Computed values

With r²SCAN, we obtain for a (100)-oriented surface of cubic PdAs₂ (palladium arsenide) [Pa3̄] a WF of 5.06 eV.

With PBE, we obtain for a (110)-oriented surface of cubic YPt₂ intermetallic [Fd3̄m] a WF of 4.06 eV.

With r2SCAN+rVV10, we obtain for a (001)-oriented surface of tetragonal LiRhSb (lithium rhodium antimonide) [P4/nmm] a WF of 3.43 eV.

With r2SCAN+rVV10, we obtain for a (111)-oriented surface of tetragonal YPdAs (yttrium palladium arsenide) [P4/nmm] a WF of 3.90 eV.

Calculations on L10 PdZn (110) with r²SCAN yield a WF of 4.40 eV.

With r²SCAN, we obtain for a (001)-oriented surface of monoclinic LaIr₃B₂ (lanthanum iridium boride) [C2/m] a WF of 1.92 eV.

Calculations on the (211) surface of U3Si [Pm-3m] with PBE yield a WF of 3.52 eV.

With r²SCAN, we obtain for a (001)-oriented surface of tetragonal ZrVGe (zirconium vanadium germanide) [I4/mmm] a WF of 2.93 eV.

With r2SCAN+rVV10, we obtain for a (011)-oriented surface of orthorhombic YCu₂ intermetallic [Imma] a WF of 3.10 eV.

Calculations on the (10-17) surface of La2NSe [R-3m] with r²SCAN yield a WF of 2.30 eV.

Calculations on a (0001)-oriented surface of hexagonal CsLi₂Pt₆ intermetallic [P6̄2m] with PBE yield a WF of 1.47 eV.

With r2SCAN+rVV10, we obtain for K2NiF4-type Ba₂RuO₄ (001) [I4/mmm] a WF of 1.82 eV.

Calculations on the (001) surface of BaPt2As2 [P4/mmm] with r²SCAN yield a WF of 1.60 eV.

With PBE, we obtain for a (221)-oriented surface of cubic Th₃Si (thorium silicide) [Pm3̄m] a WF of 3.04 eV.

With r²SCAN, we obtain for the (110) surface of LuRh2Sb [Fm-3m] a WF of 3.63 eV.

With r2SCAN+rVV10, we obtain for tetragonal Y₂H₃Se (001) [P4/nmm] a WF of 4.19 eV.

Calculations on a (101)-oriented surface of orthorhombic LaRhSb (lanthanum rhodium antimonide) [Pnma] with r²SCAN yield a WF of 2.69 eV.

Calculations on SrSi2-type BaSi₂ (110) with PBE yield a WF of 2.32 eV.

With PBE, we obtain for a (0001)-oriented surface of hexagonal BaCu₂ intermetallic [P6/mmm] a WF of 1.95 eV.

Calculations on a (010)-oriented surface of orthorhombic BaNiGe₂ (barium nickel germanide) [Cmcm] (treated as non-magnetic) with r²SCAN yield a WF of 3.07 eV.

With PBE, we obtain for a (0001)-oriented surface of trigonal BaCe₂Rh₆ intermetallic [P3̄m1] a WF of 2.21 eV.

With r²SCAN, we obtain for a (112̄0)-oriented surface of trigonal LaAl₂Si₂ (lanthanum aluminum silicide) [P3̄m1] a WF of 3.72 eV.

Calculations on δ-NiIn (211) (treated as non-magnetic) with r2SCAN+rVV10 yield a WF of 4.49 eV.

With PBE, we obtain for a (001)-oriented surface of orthorhombic YSn₂ intermetallic [Cmcm] a WF of 3.79 eV.

With PBE, we obtain for a (001)-oriented surface of orthorhombic WPt intermetallic [Pmma] a WF of 5.14 eV.

Calculations on the (111) surface of RuH [Fm-3m] with r2SCAN+rVV10 yield a WF of 5.24 eV.

With r2SCAN+rVV10, we obtain for a (110)-oriented surface of orthorhombic ZrPt intermetallic [Pmma] a WF of 4.00 eV.

Calculations on the (10-12) surface of BaCuGe [P63/mmc] with r2SCAN+rVV10 yield a WF of 3.11 eV.

Calculations on the (102) surface of Li3Te2 [P4/nmm] with r²SCAN yield a WF of 3.97 eV.

Calculations on a (103)-oriented surface of tetragonal CaCo₂Si₂ (calcium cobalt silicide) [I4/mmm] (treated as non-magnetic) with r²SCAN yield a WF of 3.85 eV.

Calculations on orthorhombic PtGeP (001) [Pbca] with r2SCAN+rVV10 yield a WF of 5.37 eV.

With PBE, we obtain for the (20-21) surface of breithauptite (NiSb) [P63/mmc] (no spin) a WF of 4.54 eV.